At the rev-vdW-DF2 level, cubic TiIrPdCu(1 1 0) [F-43m] (8.5 Å slab) (remark: doubtful: the cells may differ in a second way, such as a distortion that only some of them made, so their differences needn't come from the stated change) shows a work function Φ of 4.85 eV.
According to HSE06+D3(BJ), a nanosheet of 1T-Ta2CS2 [P-3m1] (3L) (remark: doubtful) has a work function Φ of 5.57 eV.